Calculated properties

With r²SCAN+rVV10, we obtain for AlMe2Cl adsorbed on bare Ge(100), with buckled dimers (p(2×2)) (adsorbed as the whole molecule, 0.78 per square nanometre) (remark: this method missed its lab check; at best metastable, as a reacted form is lower in r2SCAN+rVV10) an adsorption energy (against half a free [AlMe2Cl]2 molecule) of -0.81 eV.
Calculations on interstitial H in amorphous In-Ga-Zn oxide (In:Ga:Zn = 2:1:3) (mean over O sites bonded to 2 In + 1 Ga) with r²SCAN (remark: a learned potential made the glass; not checked against measurements) yield an energy relative to the average O site (charge +1) of -0.10 eV.
With HSE06, we obtain for interstitial Fe (Fe(i)) diffusion in ZnGaInO4 [No. 10] (with its cations ordered, path: the lowest for long-range travel along one line, charge +2) (remark: a rival form or path lies close; the supercell may bias an open shell's anisotropy; not checked against measurements) a lowest principal value of the saddle's elastic dipole less the ground state's orientation average (positive if it expands the crystal) of -4.6 eV, a middle principal value of the saddle's elastic dipole less the ground state's orientation average (positive if it expands the crystal) of -2.7 eV and a highest principal value of the saddle's elastic dipole less the ground state's orientation average (positive if it expands the crystal) of -0.5 eV.
With ωB97M(2)//PBE0-D3(BJ), we obtain for the gas-phase reaction SnH3(nPr) → SnH4 + propene (remark: not checked against measurements) an activation enthalpy at 298 K (one step) of 336.6 kJ/mol.
With optB88-vdW//rev-vdW-DF2, we obtain for the CH2CHOH/Cu(111) adsorption system (remark: the same calculation in rev-vdW-DF2 missed its lab check on binding energies) a harmonic free energy of adsorption at 10 Pa (200 °C) of 0.66 eV, a harmonic free energy of adsorption at 10 Pa (300 °C) of 0.89 eV and a harmonic free energy of adsorption at 10 Pa (400 °C) of 1.12 eV.
With r²SCAN+rVV10, we obtain for the reaction O-H* + Mo(NtBu)2(NMe2)2 → O-Mo(NtBu)(NHtBu)(NMe2)2* (addition across a double bond) on OH-terminated α-cristobalite SiO2(101), 4.9 single SiOH/nm² (periodic surface cell, 1.63 nm²) a length of the new H-N bond in the product of 1.02 Å and a length of the new Mo-O bond in the product of 2.08 Å.
With rev-vdW-DF2, we obtain for dissociation of adsorbed cyclo[CH(SiI)CHCHCHCH] into adsorbed Cp and adsorbed SiI on Ru/Si-terminated CsCl-type RuSi(110) (remark: this method missed its lab check) an activation barrier from the adsorbed reactant of 0.73 eV.
With r²SCAN-D4//ωB97X-D3(BJ), we obtain for the gas-phase dissociative electron attachment e⁻ + AlMeEt → AlMe + C2H5⁻ (remark: not checked against measurements) a thermochemical threshold energy at 0 K of 2.17 eV.
With r²SCAN, we obtain for an extra Ca atom in amorphous SiBCN with 8% H (charge 0, mean over cells) (remark: the glass is a bond-switching model) a Bader charge of Ca (at the transition state of migration) of 1.60 e, a net spin moment (at the transition state of migration) of 0 μB, a distance from Ca to its nearest atom (at the transition state of migration) of 2.26 Å and a strain energy of the glass (at the transition state of migration) of 3.67 eV.
Calculations on amorphous W2N with one added Ge atom (relaxation started from the biggest holes in the network, averaged over sites) with PBEsol on r²SCAN geometries (remark: not checked against measurements; a learned potential made the glass; the glass settled further at some sites) yield a solution energy (against bulk Ge) of 0.27 eV.
With transition-state theory with Eckart tunneling on ωB97M-V//ωB97X-D3(BJ), we obtain for the gas-phase abstraction Ru(EtCp)2 + OH → Ru(cyclo[C(CHCH3)CHCHCHCH])(EtCp) + H2O (remark: not checked against measurements; overstated, as the saddle lies below the reactants) a log10 of the rate constant in cm³ molecule⁻¹ s⁻¹ (100 °C, high-pressure limit) of -11.4, a log10 of the rate constant in cm³ molecule⁻¹ s⁻¹ (200 °C, high-pressure limit) of -11.7, a log10 of the rate constant in cm³ molecule⁻¹ s⁻¹ (300 °C, high-pressure limit) of -11.9 and a log10 of the rate constant in cm³ molecule⁻¹ s⁻¹ (400 °C, high-pressure limit) of -12.0.
Calculations on an isolated neutral H–Nb atom pair (state: lowest found, energy reference: free atoms) with scalar-relativistic PBE0 (remark: not checked against measurements) yield an interaction energy (0.05 Å apart) of 7832.8 eV, an interaction energy (0.07 Å apart) of 4904.5 eV, an interaction energy (0.1 Å apart) of 2874.2 eV, an interaction energy (0.125 Å apart) of 1996.7 eV, an interaction energy (0.15 Å apart) of 1449.6 eV and an interaction energy (0.2 Å apart) of 842.1 eV.